Calculated properties

When the gas-phase reaction SnF(OH)3 → Sn(OH)3 + F is calculated with PBE0-D3(BJ), the Sn-F distance to the leaving ligand in the reactant is 1.911 Å, the total Wiberg-Mayer bond order to the leaving ligand is 0.58, the relaxed force constant of the bond that breaks is 344 N/m, the Bader charge on the leaving ligand in the reactant is -0.73 e and the electronic dissociation energy to unrelaxed fragments is 475 kJ/mol.